Computed values

Within r2SCAN, L21 Ni2TiSn is found to have a magnetic moment of 0.00 μB per atom. Within r2SCAN, CuMgBeAlS4 (P2_1) is found to have a shear elastic modulus of 35 GPa and an elastic modulus (E) of 92 GPa. V2OsB2 (Pmmn) was studied in r2SCAN, where its E_f equals -0.70 eV/atom. Within RPBE, AlCr2N3 (P-3m1) (compare: mixture) is found to have a volume V from the Hammer–Hansen–Nørskov functional (RPBE) of 8.91 Å^3/atom, a RPBE enthalpy of formation ΔH_f at 0 K of -0.564 eV/atom and a maximum local magnetic moment (RPBE) of 2.17 μ_B. Hg7SnAs4I6 (P2_13) was studied in r²SCAN+rVV10, where its volume per atom equals 31.8 Å^3/atom. UHf3C4 (Pm-3m) was studied in PBEsol, where its shear elastic modulus equals 149 GPa and its elastic modulus (E) equals 371 GPa. Within BEEF-vdW, on RPBE's structures, the (201) surface of Th2Co2In (P4/mbm) is found to have a ΔE_ads of N* (DFT, BEEF-vdW) of -1.20 eV. HgZn34PtTe36 (Cm) was studied in r²SCAN+rVV10, where its ρ_calc equals 5.89 g/cm^3, its E_hull (compound itself excluded from the hull) equals 30 meV per atom and its energy of cohesion equals 2.64 eV/atom. Within the study of adsorption in HSE06 (starting from r²SCAN+rVV10's structures), the (100) surface of Sr4SiTeSe (I212121) (slab: large) (remark: at this coverage) is found to have an adsorption energy E_ads of H at the HSE06 level of -0.09 eV. MgB2O4 (I-4) was studied in HSE06, where its magnetic moment equals 0.00 μB per atom. Within r2SCAN, MgFe7Sc15InS32 (R3m) is found to have a magnetic moment of 0.07 μB per atom. Within HSE06 with spin-orbit coupling where it matters, over all directions, GaPO4 (gallium phosphate) (I-4) is found to have an electron effective mass m* of 0.56 m_0. Within r2SCAN, interstitial He in Sr2Zr7O16 (R-3) (remark: in a cell of 25 atoms) is found to have a binding energy of an extra helium atom to the host lattice of -0.88 eV and a change in cell volume induced by one extra helium atom of 2.2 Å3. Within r2SCAN, Mo2P (dimolybdenum phosphide) (P2_1/m) is found to have a theoretical electronic band gap of 0.00 eV. Within r2SCAN, Ti2V4C5 (C2/m) is found to have a magnetic moment of 0.00 μB per atom. Within r2SCAN, the (101) surface of BaCuGa (Pnma) is found to have an electron work function of 1.83 eV. Within PBEsol, Re3Al2Si4 (C2/m) is found to have a shear elastic modulus of 131 GPa and an elastic modulus (E) of 329 GPa. AcOBr (actinium oxybromide) (P4/nmm) was studied in r²SCAN+rVV10, where its magnetic moment equals 0.00 μB per atom. Ta3Au4 (I4/mmm) was studied in PBEsol, where its magnetic moment equals 0.00 μB per atom. Within r²SCAN+rVV10, the (331) face of LiNiSb (F-43m) (no spin) is found to have a surface energy per unit area of 1.14 J/m2. Within r2SCAN, CaCoRuSi2 (I-4m2) is found to have a ρ_calc of 5.35 g/cm^3, an E_hull (compound itself excluded from the hull) of 12 meV per atom, an energy of cohesion of 5.14 eV/atom and a total DOS at the Fermi energy of 0.55 per eV per atom. K3Ir2H9 (R-3c) was studied in G0W0@r²SCAN, where its theoretical E_g (G0W0) equals 4.77 eV. The (10-10) surface of Bi2W3O12 (P63) was studied in r²SCAN+U+rVV10, where its surface energy per unit area equals 0.74 J/m2. Within r2SCAN, ScMn2Co2Ni2Sb3 (I-4m2) is found to have a volume per atom of 16.1 Å^3/atom.